DFT results

r²SCAN predicts that Sc<sub>5</sub>Ge<sub>2</sub>Te<sub>2</sub>(110) (space group Cmce, no. 64) (top layer Sc, then Sc and Ge) has a work function of 2.99 eV.